When Pb on C's site in 3C-SiC [F-43m] is calculated with DD-RSH-CAM, the zero phonon line (hole capture at charge 0) is 1.28 eV, the relaxation energy (hole capture at charge 0) is 0.36 eV, the mean phonon energy (hole capture at charge 0) is 78 meV, the lower bound on the Huang Rhys factor (hole capture at charge 0) is 4.5, the classical barrier to nonradiative capture (hole capture at charge 0) is 0.60 eV and the emission peak if radiative (hole capture at charge 0) is 0.92 eV.
When a molybdenum substitutional on indium (MoIn) in monoclinic InAl$_7$N$_8$ [Cm, No. 8] (atomically ordered alloy) is calculated with DD-RSH-CAM, the zero phonon line (electron capture at charge +2) is 3.25 eV, the relaxation energy (electron capture at charge +2) is 0.79 eV, the mean phonon energy (electron capture at charge +2) is 97 meV, the lower bound on the Huang Rhys factor (electron capture at charge +2) is 8.1, the classical barrier to nonradiative capture (electron capture at charge +2) is 1.92 eV and the emission peak if radiative (electron capture at charge +2) is 2.46 eV.
When tellurium at a substitutional site (TeSi) in elemental silicon is calculated with HSE06 (remark: a less sure level), the zero phonon line (hole capture at charge +1) is 0.67 eV, the relaxation energy (hole capture at charge +1) is 0.09 eV, the emission peak if radiative (hole capture at charge +1) is 0.59 eV and the emission width at 300 K (hole capture at charge +1) is 0.16 eV.
When a molybdenum substitutional on gallium (MoGa) in monoclinic GaAl$_7$N$_8$ [Cm, No. 8] (atomically ordered alloy) is calculated with HSE06, the zero phonon line (electron capture at charge +2) is 3.67 eV, the relaxation energy (electron capture at charge +2) is 0.76 eV, the mean phonon energy (electron capture at charge +2) is 96 meV, the lower bound on the Huang Rhys factor (electron capture at charge +2) is 7.9, the classical barrier to nonradiative capture (electron capture at charge +2) is 2.79 eV and the emission peak if radiative (electron capture at charge +2) is 2.91 eV.
We ran DD-RSH-CAM on a boron substitutional on lithium (BLi) in LiNbO3-type lithium metatantalate (remark: a charge may not be stable) and found that its zero phonon line (hole capture at charge +1) is 5.69 eV, its relaxation energy (hole capture at charge +1) is 0.89 eV, its mean phonon energy (hole capture at charge +1) is 93 meV, its lower bound on the Huang Rhys factor (hole capture at charge +1) is 9.6, its classical barrier to nonradiative capture (hole capture at charge +1) is 6.45 eV and its emission peak if radiative (hole capture at charge +1) is 4.79 eV.
When a ruthenium substitutional on boron (RuB) in zincblende boron monoarsenide is calculated with HSE06, the zero phonon line (hole capture at charge 0) is 0.92 eV.
When a gold substitutional on magnesium (AuMg) in magnesium monoxide is calculated with DD-RSH-CAM (remark: this method missed its lab check on levels), the zero phonon line (hole capture at charge -1) is 4.65 eV, the relaxation energy (hole capture at charge -1) is 1.46 eV, the mean phonon energy (hole capture at charge -1) is 72 meV, the lower bound on the Huang Rhys factor (hole capture at charge -1) is 20.3, the classical barrier to nonradiative capture (hole capture at charge -1) is 1.74 eV and the emission peak if radiative (hole capture at charge -1) is 3.19 eV.
We ran r2SCAN with HSE06 band edges on a carbon interstitial defect (C$_{\mathrm{i}}$) in cubic boron nitride (remark: a lower state may be missing) and found that its zero phonon line (electron capture at charge +1) is 3.15 eV, its relaxation energy (electron capture at charge +1) is 0.59 eV, its mean phonon energy (electron capture at charge +1) is 140 meV, its lower bound on the Huang Rhys factor (electron capture at charge +1) is 4.2, its classical barrier to nonradiative capture (electron capture at charge +1) is 2.77 eV and its emission width at 300 K (electron capture at charge +1) is 0.68 eV.
When a sodium substitutional on yttrium (NaY) in rhombohedral yttrium oxide fluoride [R-3m, No. 166] is calculated with r2SCAN with HSE06 band edges (remark: a charge may not be stable), the zero phonon line (electron capture at charge -1) is 4.93 eV, the relaxation energy (electron capture at charge -1) is 1.17 eV, the mean phonon energy (electron capture at charge -1) is 47 meV, the lower bound on the Huang Rhys factor (electron capture at charge -1) is 24.8, the classical barrier to nonradiative capture (electron capture at charge -1) is 3.03 eV and the emission width at 300 K (electron capture at charge -1) is 0.65 eV.
When a carbon substitutional on sulfur (CS) in rhombohedral moly disulfide (Wyckoff 3a site, 3-fold coordinated by Mo, mean neighbour distance 2.40 Å) is calculated with r2SCAN+rVV10 with HSE06 band edges, the zero phonon line (electron capture at charge 0) is 0.74 eV, the relaxation energy (electron capture at charge 0) is 0.17 eV, the mean phonon energy (electron capture at charge 0) is 52 meV, the lower bound on the Huang Rhys factor (electron capture at charge 0) is 3.3, the classical barrier to nonradiative capture (electron capture at charge 0) is 0.47 eV and the emission width at 300 K (electron capture at charge 0) is 0.25 eV.
We ran DD-RSH-CAM on a molybdenum substitutional on lanthanum (MoLa) in hexagonal lanthanum sesquioxide and found that its zero phonon line (electron capture at charge +3) is 3.43 eV, its relaxation energy (electron capture at charge +3) is 1.27 eV, its mean phonon energy (electron capture at charge +3) is 85 meV, its lower bound on the Huang Rhys factor (electron capture at charge +3) is 15.0, its classical barrier to nonradiative capture (electron capture at charge +3) is 0.91 eV and its emission peak if radiative (electron capture at charge +3) is 2.15 eV.
When a calcium substitutional on tantalum (CaTa) in B-ditantalum pentoxide is calculated with DD-RSH-CAM, the zero phonon line (electron capture at charge -2) is 3.21 eV, the relaxation energy (electron capture at charge -2) is 1.96 eV, the mean phonon energy (electron capture at charge -2) is 56 meV, the lower bound on the Huang Rhys factor (electron capture at charge -2) is 34.9, the classical barrier to nonradiative capture (electron capture at charge -2) is 0.20 eV and the emission peak if radiative (electron capture at charge -2) is 1.25 eV.
We ran HSE06 on an iron interstitial defect (Fe$_{\mathrm{i}}$) in orthorhombic GeAsSe [Pnna, No. 52] (remark: a lower state may be missing; this method missed its lab check on levels) and found that its zero phonon line (electron capture at charge +2) is 1.23 eV, its relaxation energy (electron capture at charge +2) is 0.11 eV, its emission peak if radiative (electron capture at charge +2) is 1.12 eV and its emission width at 300 K (electron capture at charge +2) is 0.17 eV.
We ran r2SCAN+rVV10 with HSE06 band edges on interstitial Fe in AlSb [F-43m] (remark: a lower state may be missing) and found that its zero phonon line (hole capture at charge 0) is 0.94 eV, its relaxation energy (hole capture at charge 0) is 0.17 eV, its mean phonon energy (hole capture at charge 0) is 33 meV, its lower bound on the Huang Rhys factor (hole capture at charge 0) is 5.3, its classical barrier to nonradiative capture (hole capture at charge 0) is 0.86 eV and its emission width at 300 K (hole capture at charge 0) is 0.24 eV.
We ran DD-RSH-CAM on a palladium substitutional on silicon (PdSi) in orthorhombic disilicon dinitride oxide [Cmc2$_1$, No. 36] and found that its zero phonon line (hole capture at charge -2) is 4.29 eV, its relaxation energy (hole capture at charge -2) is 0.90 eV, its mean phonon energy (hole capture at charge -2) is 99 meV, its lower bound on the Huang Rhys factor (hole capture at charge -2) is 9.1, its classical barrier to nonradiative capture (hole capture at charge -2) is 3.18 eV and its emission peak if radiative (hole capture at charge -2) is 3.39 eV.
When a sulfur substitutional on oxygen (SO) in triclinic hafnium zirconate [P-1, No. 2] (ordered alloy, Wyckoff position 2i with 1 Hf, 2 Zr and 1 O neighbors at an average distance of 2.20 Å) is calculated with r2SCAN with HSE06 band edges, the zero phonon line (electron capture at charge +2) is 3.02 eV, the relaxation energy (electron capture at charge +2) is 2.04 eV, the mean phonon energy (electron capture at charge +2) is 45 meV, the lower bound on the Huang Rhys factor (electron capture at charge +2) is 45.5, the classical barrier to nonradiative capture (electron capture at charge +2) is 0.12 eV and the emission width at 300 K (electron capture at charge +2) is 0.85 eV.
We ran HSE06 on a ruthenium interstitial defect (Ru$_{\mathrm{i}}$) in bixbyite yttrium sesquioxide (remark: a lower state may be missing; this method missed its lab check on levels) and found that its zero phonon line (hole capture at charge +1) is 3.63 eV, its relaxation energy (hole capture at charge +1) is 1.54 eV, its mean phonon energy (hole capture at charge +1) is 53 meV, its lower bound on the Huang Rhys factor (hole capture at charge +1) is 29.0, its classical barrier to nonradiative capture (hole capture at charge +1) is 0.71 eV and its emission peak if radiative (hole capture at charge +1) is 2.09 eV.
When a boron interstitial defect (B$_{\mathrm{i}}$) in indium monophosphide is calculated with r2SCAN+rVV10 with HSE06 band edges (remark: a lower state may be missing), the zero phonon line (electron capture at charge +3) is 0.88 eV.
We ran HSE06 on a chromium substitutional on silicon (CrSi) in zincblende GeSi (remark: this method missed its lab check on levels) and found that its zero phonon line (hole capture at charge -1) is 0.63 eV.
We ran DD-RSH-CAM on interstitial Na in Si2CN4 [Aea2] (remark: a lower state may be missing; the carriers may be the host's own; this method missed its lab check on levels) and found that its zero phonon line (hole capture at charge 0) is 5.07 eV, its relaxation energy (hole capture at charge 0) is 2.37 eV, its mean phonon energy (hole capture at charge 0) is 112 meV, its classical barrier to nonradiative capture (hole capture at charge 0) is 0.77 eV, its emission peak if radiative (hole capture at charge 0) is 2.70 eV and its emission width at 300 K (hole capture at charge 0) is 1.23 eV.
We ran HSE06 on Sb on Se's site in wurtzite CdSe [P63mc] (remark: not checked against measurements) and found that its zero phonon line (electron capture at charge 0) is 0.67 eV, its relaxation energy (electron capture at charge 0) is 0.36 eV, its mean phonon energy (electron capture at charge 0) is 18 meV, its lower bound on the Huang Rhys factor (electron capture at charge 0) is 20.3 and its classical barrier to nonradiative capture (electron capture at charge 0) is 0.07 eV.
We ran r2SCAN with HSE06 band edges on a molybdenum interstitial defect (Mo$_{\mathrm{i}}$) in alpha-aluminium trifluoride [R-3c, No. 167] (remark: a lower state may be missing; an unsure finite-size correction) and found that its zero phonon line (electron capture at charge +3) is 6.27 eV, its relaxation energy (electron capture at charge +3) is 2.14 eV, its mean phonon energy (electron capture at charge +3) is 54 meV, its lower bound on the Huang Rhys factor (electron capture at charge +3) is 39.6, its classical barrier to nonradiative capture (electron capture at charge +3) is 1.98 eV and its emission width at 300 K (electron capture at charge +3) is 0.91 eV.
We ran HSE06 on Cr on Ga's site in α-Ga2O3 [R-3c] (remark: this method missed its lab check on levels) and found that its zero phonon line (electron capture at charge +1) is 3.19 eV, its relaxation energy (electron capture at charge +1) is 1.08 eV, its mean phonon energy (electron capture at charge +1) is 81 meV, its lower bound on the Huang Rhys factor (electron capture at charge +1) is 13.2, its classical barrier to nonradiative capture (electron capture at charge +1) is 1.04 eV and its emission peak if radiative (electron capture at charge +1) is 2.12 eV.
We ran HSE06 on a titanium interstitial defect (Ti$_{\mathrm{i}}$) in indium monoarsenide (remark: a lower state may be missing; a charge may not be stable; this method missed its lab check on levels) and found that its zero phonon line (hole capture at charge +2) is 0.23 eV.
We ran r2SCAN+rVV10 with HSE06 band edges on a tungsten substitutional on gallium (WGa) in gallium(III) antimonide (remark: an unsure finite-size correction) and found that its zero phonon line (hole capture at charge 0) is 0.46 eV, its relaxation energy (hole capture at charge 0) is 0.14 eV, its mean phonon energy (hole capture at charge 0) is 16 meV, its lower bound on the Huang Rhys factor (hole capture at charge 0) is 9.0, its classical barrier to nonradiative capture (hole capture at charge 0) is 0.19 eV and its emission width at 300 K (hole capture at charge 0) is 0.20 eV.
When a tin substitutional on phosphorus (SnP) in zincblende aluminum monophosphide [F-43m, No. 216] is calculated with HSE06 (remark: not checked against measurements), the zero phonon line (hole capture at charge -1) is 1.23 eV, the relaxation energy (hole capture at charge -1) is 0.29 eV, the mean phonon energy (hole capture at charge -1) is 43 meV, the lower bound on the Huang Rhys factor (hole capture at charge -1) is 6.8, the classical barrier to nonradiative capture (hole capture at charge -1) is 0.75 eV and the emission peak if radiative (hole capture at charge -1) is 0.94 eV.
When an oxygen substitutional on arsenic (OAs) in cubic In$_3$AlAs$_4$ [P-43m, No. 215] (atomically ordered alloy) is calculated with r2SCAN+rVV10 with HSE06 band edges (remark: this method missed its lab check on levels), the zero phonon line (hole capture at charge -1) is 0.69 eV, the relaxation energy (hole capture at charge -1) is 0.32 eV, the mean phonon energy (hole capture at charge -1) is 20 meV, the classical barrier to nonradiative capture (hole capture at charge -1) is 0.10 eV and the emission width at 300 K (hole capture at charge -1) is 0.31 eV.
When interstitial Co in ScAl7N8 [Cm] (an ordered alloy) is calculated with DD-RSH-CAM (remark: a lower state may be missing; this method missed its lab check on levels), the zero phonon line (hole capture at charge +1) is 3.19 eV, the relaxation energy (hole capture at charge +1) is 0.71 eV, the mean phonon energy (hole capture at charge +1) is 92 meV, the lower bound on the Huang Rhys factor (hole capture at charge +1) is 7.7, the classical barrier to nonradiative capture (hole capture at charge +1) is 2.18 eV and the emission peak if radiative (hole capture at charge +1) is 2.49 eV.
When Cl on O's site in anatase TiO2 [I41/amd] is calculated with DD-RSH-CAM (remark: this method missed its lab check on levels), the zero phonon line (hole capture at charge 0) is 4.36 eV, the relaxation energy (hole capture at charge 0) is 0.94 eV, the mean phonon energy (hole capture at charge 0) is 92 meV, the lower bound on the Huang Rhys factor (hole capture at charge 0) is 10.2, the classical barrier to nonradiative capture (hole capture at charge 0) is 3.11 eV and the emission peak if radiative (hole capture at charge 0) is 3.42 eV.
When interstitial Cr in ZnTe [F-43m] is calculated with DD-RSH-CAM (remark: a lower state may be missing; the guest may have taken a host atom's site; this method missed its lab check on levels), the zero phonon line (hole capture at charge 0) is 2.30 eV, the relaxation energy (hole capture at charge 0) is 1.20 eV, the emission peak if radiative (hole capture at charge 0) is 1.09 eV and the emission width at 300 K (hole capture at charge 0) is 0.59 eV.
When a platinum interstitial defect (Pt$_{\mathrm{i}}$) in bixbyite diindium trioxide [Ia-3, No. 206] is calculated with r2SCAN with HSE06 band edges (remark: a lower state may be missing; an unsure finite-size correction; a charge may not be stable), the zero phonon line (hole capture at charge +3) is 1.31 eV, the relaxation energy (hole capture at charge +3) is 1.18 eV, the mean phonon energy (hole capture at charge +3) is 38 meV, the lower bound on the Huang Rhys factor (hole capture at charge +3) is 31.4 and the classical barrier to nonradiative capture (hole capture at charge +3) is 0.00 eV.
When a zirconium substitutional on gallium (ZrGa) in gallium monoarsenide is calculated with DD-RSH-CAM (remark: this method missed its lab check on levels), the zero phonon line (hole capture at charge 0) is 1.10 eV, the relaxation energy (hole capture at charge 0) is 0.11 eV, the emission peak if radiative (hole capture at charge 0) is 0.99 eV and the emission width at 300 K (hole capture at charge 0) is 0.18 eV.